DFT results

the reaction CH3CH2OH* → CH3CHOH* + H* on Mo(110) precovered with 1.8 CH2CHCHCH2 per nm², 1.12 nm² cell by rev-vdW-DF2 (remark: this method missed its lab check on clean surfaces' barriers) → activation barrier relative to the adsorbed reactant 0.65 eV, reverse barrier height, Eb,rev, from products at infinite separation on the surface 1.10 eV, ΔEa,app (covered − clean), with gas-phase reference states 0.10 eV
the reaction PF* → F* + P* on Al/Ni-terminated NiAl(110) by RPBE//rev-vdW-DF2 (remark: the saddle is mainly another motion than the bond's breaking) → activation barrier relative to the adsorbed reactant 0.48 eV
decomposition of adsorbed cyclo[CH(SiCl2)CHCHCHCH] to surface-bound cyclopentadienyl and SiCl2 on the silicon-terminated (10-11) face of hexagonal MoSi2 by RPBE//rev-vdW-DF2 → activation barrier relative to the adsorbed reactant 0.95 eV
H-transfer step from adsorbed CH3CC to the Co(0001) surface, CH3CC* → CH2CC* + H* by r²SCAN+rVV10//rev-vdW-DF2 (remark: the same calculation in rev-vdW-DF2 missed its lab check) → activation barrier relative to the adsorbed reactant 0.76 eV
reaction CH2CH* → CH2C* + H* on Si-terminated ZrSi2(021) (axes c < a < b) by r²SCAN+rVV10//rev-vdW-DF2 (remark: the same calculation in rev-vdW-DF2 missed its lab check) → activation barrier relative to the adsorbed reactant 0.99 eV
Ru(10-11): cyclo[C(CHCH2)CHCHCHCH]* → cyclo[C(CHCH)CHCHCHCH]* + H* by optB88-vdW//rev-vdW-DF2 (remark: the same calculation in rev-vdW-DF2 missed its lab check) → activation barrier relative to the adsorbed reactant 0.47 eV
the reaction CH2OH* → CHOH* + H* on Al-terminated Al3Ti(110) by rev-vdW-DF2 (remark: this method missed its lab check) → activation barrier relative to the adsorbed reactant 1.01 eV
the reaction SiCl3I* → SiCl3* + I* on Si-terminated C54-TiSi2(111) precovered with 8.8 Si per nm², 1.36 nm² cell by RPBE//rev-vdW-DF2 (remark: the reactant is unbound in this method, so this means little) → activation barrier relative to the adsorbed reactant 0.76 eV